Calculations on an O atom (neighbours Ga at 1.84 Å (which has 4 O), Ga at 1.85 Å (3 O), Ga at 1.89 Å (5 O); 3.17 Å from the defect) at an O vacancy holding one H (charge 0; as H on metal; the missing O was bonded to 2 Ga and 1 Zn; nearest metals Ga at 1.7 Å, Ga at 1.9 Å, Zn at 2.3 Å, Zn at 3.0 Å and Zn at 3.3 Å) in amorphous Ga-Zn oxide (Ga:Zn = 1:1) with r2SCAN (remark: not checked against measurements; a learned potential made the glass; it may ionize in a larger cell; this form is never the stable one in HSE06) yield an isotropic hyperfine interaction constant of the ¹⁷O nucleus of -96.0 MHz, a ¹⁷O hyperfine tensor eigenvalue closest to zero of -87.0 MHz, an intermediate-magnitude ¹⁷O A-tensor principal component of -88.0 MHz and a ¹⁷O hyperfine coupling Azz (largest-magnitude principal value) of -112 MHz. Calculations on an O atom (neighbours In at 2.15 Å (which has 6 O), In at 2.18 Å (4 O), In at 2.20 Å (5 O), In at 2.22 Å (6 O); 3.3 Å from the defect) at an O vacancy with one H 2.5 Å away (charge 0; as H on metal; the missing O was bonded to 3 In and 1 Zn; the metals nearest to the vacant site are In at 2.0 Å, In at 2.4 Å, In at 2.5 Å, In at 2.5 Å and Zn at 3.7 Å) in amorphous ternary oxide containing indium and zinc in a mole ratio of 5 to 1 with HSE06 on r2SCAN geometries (remark: not checked against measurements; a learned potential made the glass; it may ionize in a larger cell; this form is never the stable one in HSE06) yield an isotropic hyperfine interaction constant of the ¹⁷O nucleus of -43.8 MHz, a ¹⁷O hyperfine tensor eigenvalue closest to zero of -35.4 MHz, an intermediate-magnitude ¹⁷O A-tensor principal component of -35.6 MHz and a ¹⁷O hyperfine coupling Azz (largest-magnitude principal value) of -60.5 MHz. With r2SCAN, we obtain for an O atom (neighbours In at 2.08 Å (which has 4 O), In at 2.11 Å (6 O), Zn at 2.11 Å (4 O), In at 2.25 Å (6 O); 2.93 Å from the defect) at an O vacancy with one H 4.0 Å away (charge 0; as H on metal; the missing O was bonded to 3 In and 1 Ga; the metals nearest to the vacant site are In at 1.8 Å, In at 1.9 Å, In at 2.5 Å, In at 3.3 Å and In at 3.4 Å) in a-In–Ga–Zn–O with cation ratio In:Ga:Zn = 4:1:1 (remark: not checked against measurements; a learned potential made the glass; it may ionize in a larger cell; this form is never the stable one in HSE06) an isotropic hyperfine interaction constant of the ¹⁷O nucleus of -65.0 MHz, a ¹⁷O hyperfine tensor eigenvalue closest to zero of -50.0 MHz, an intermediate-magnitude ¹⁷O A-tensor principal component of -50.0 MHz and a ¹⁷O hyperfine coupling Azz (largest-magnitude principal value) of -96.0 MHz. With HSE06 on r2SCAN geometries, we obtain for an O atom (neighbours Ga at 1.83 Å (which has 3 O), In at 2.05 Å (4 O), In at 2.15 Å (6 O); 3.7 Å from the defect) at an O vacancy holding one H (charge 0; as H on metal; the missing O was bonded to 2 In and 1 Ga; nearest metals In at 2.0 Å, In at 2.1 Å, Ga at 2.2 Å, Ga at 3.4 Å and In at 3.5 Å) in a-InGaZnO4 model prepared by cooling at 270 K/ps (remark: not checked against measurements; a learned potential made the glass; the structure isn't a minimum in HSE06; this form is never the stable one in HSE06) an isotropic hyperfine interaction constant of the ¹⁷O nucleus of -44.0 MHz, a ¹⁷O hyperfine tensor eigenvalue closest to zero of -29.6 MHz, an intermediate-magnitude ¹⁷O A-tensor principal component of -30.1 MHz and a ¹⁷O hyperfine coupling Azz (largest-magnitude principal value) of -72.3 MHz. With HSE06 on r2SCAN geometries, we obtain for an O atom (neighbours Ga at 1.85 Å (which has 4 O), In at 2.13 Å (3 O), In at 2.14 Å (5 O); 3.47 Å from the defect) at an O vacancy holding one H (charge 0; as H on metal; the missing O was bonded to 2 In and 1 Ga; nearest metals Ga at 1.8 Å, In at 2.4 Å, In at 2.5 Å, Ga at 3.1 Å and Zn at 3.2 Å) in a-In–Ga–Zn–O with cation ratio In:Ga:Zn = 3:1:2 (remark: not checked against measurements; a learned potential made the glass; it may ionize in a larger cell; this form is never the stable one in HSE06) an isotropic hyperfine interaction constant of the ¹⁷O nucleus of -107 MHz, a ¹⁷O hyperfine tensor eigenvalue closest to zero of -97.0 MHz, an intermediate-magnitude ¹⁷O A-tensor principal component of -98.0 MHz and a ¹⁷O hyperfine coupling Azz (largest-magnitude principal value) of -126 MHz. With r2SCAN, we obtain for an O atom (neighbours Ga at 1.87 Å (which has 3 O), Zn at 1.92 Å (4 O), Zn at 2.02 Å (4 O), Zn at 2.17 Å (5 O); 3.15 Å from the defect) at an O vacancy holding one H (charge 0; as H on metal; the missing O was bonded to 2 Ga and 1 Zn; nearest metals Ga at 1.7 Å, Ga at 2.0 Å, Zn at 2.1 Å, Zn at 2.5 Å and Zn at 3.4 Å) in amorphous ternary oxide containing gallium and zinc in a mole ratio of 1 to 2 (remark: not checked against measurements; a learned potential made the glass; this form is never the stable one in HSE06) an isotropic hyperfine interaction constant of the ¹⁷O nucleus of -44.9 MHz, a ¹⁷O hyperfine tensor eigenvalue closest to zero of -36.2 MHz, an intermediate-magnitude ¹⁷O A-tensor principal component of -36.3 MHz and a ¹⁷O hyperfine coupling Azz (largest-magnitude principal value) of -62.3 MHz. Calculations on an O atom (neighbours Ga at 1.88 Å (which has 3 O), Ga at 1.96 Å (5 O), Ga at 2.13 Å (6 O), In at 2.30 Å (6 O); 3.51 Å from the defect) at an O vacancy holding one H (charge 0; as H on metal; the missing O was bonded to 1 In and 2 Ga; nearest metals Ga at 1.8 Å, Ga at 1.9 Å, In at 2.5 Å, In at 3.3 Å and Ga at 3.4 Å) in amorphous ternary oxide containing indium and gallium in a mole ratio of 1 to 2 with LAK on r2SCAN geometries (remark: not checked against measurements; a learned potential made the glass; this form is never the stable one in HSE06) yield an isotropic hyperfine interaction constant of the ¹⁷O nucleus of -53.8 MHz, a ¹⁷O hyperfine tensor eigenvalue closest to zero of -44.3 MHz, an intermediate-magnitude ¹⁷O A-tensor principal component of -44.5 MHz and a ¹⁷O hyperfine coupling Azz (largest-magnitude principal value) of -72.7 MHz. Calculations on an O atom (neighbours Zn at 1.96 Å (which has 3 O), In at 2.12 Å (5 O), In at 2.25 Å (5 O), In at 2.26 Å (6 O); 2.36 Å from the defect) at an O vacancy holding one H (charge 0; as H on metal; the missing O was bonded to 1 In, 1 Ga and 2 Zn; nearest metals Zn at 1.9 Å, Ga at 1.9 Å, Zn at 2.4 Å, In at 2.4 Å and Ga at 2.6 Å) in a-In–Ga–Zn–O with cation ratio In:Ga:Zn = 3:2:1 with HSE06 on r2SCAN geometries (remark: not checked against measurements; a learned potential made the glass; this form is never the stable one in HSE06) yield an isotropic hyperfine interaction constant of the ¹⁷O nucleus of -32.3 MHz, a ¹⁷O hyperfine tensor eigenvalue closest to zero of -22.2 MHz, an intermediate-magnitude ¹⁷O A-tensor principal component of -22.3 MHz and a ¹⁷O hyperfine coupling Azz (largest-magnitude principal value) of -52.4 MHz.